Simulation summary

a-InGaZnO4 cooled at a rate of 3 × 10¹² K/s, O atom (bonded to 1 In, 1 Ga and 2 Zn at 1.85 to 2.42 Å), defect-free, quenched sample 3; r2SCAN with semicore states (remark: such values missed their lab check; a learned potential made the glass; the sign means little, as η is near 1); ¹⁷O QCC (C_Q): -2.51 MHz